At the PBEsol level, Sc5Co2 (C2/c) shows a min. optical phonon freq. at Γ (imag. as negative) of 61.81 cm-1.
According to HSE06, the (010) surface of SrGaTaO5 (C2/c) (9.2 Å film) has an electron affinity of 3.6 eV.